Calculated properties

| Formula | Symmetry | Case | Functional | Theoretical E<sub>g</sub> [eV] |
|---|---|---|---|---|
| Co<sub>2</sub>AgAl | P-6m2, no. 187 | - | HSE06 | 0.00 |
| Ni2AgSn | - | (100) film, about 9 Å thick ({0001} on the underlying hexagonal axes), with Sb for the outermost Sn | HSE12 | 0.00 |